HSE06 gives Rb<sub>2</sub>NbSeCl<sub>5</sub> [I4mm] a calculated E<sub>g</sub>^dir of 2.730 eV and a median optical transition energy E<sub>med</sub> of 8.327 eV.